Mg3CdO4 (space group Cmmm) by DFT-PBEsol (remark: doubtful) → hole mass (harmonic mean over directions) 1.334 m_e